the second intermediate in the aqueous cleavage of the Sn-O bond of SnF3-OSi(OH)3 (a cluster model of a silicate of Sn) by H2O2 (keeping its O-O bond) (3 further explicit waters, etchant at 1 mol/L, a path on which the metal first binds the new group; at this point: with the bond whole and a new group other than water on the metal) was studied in B3LYP-D4/C-PCM, where its Sn–O_LG distance (LG: leaving group) equals 2.175 Å.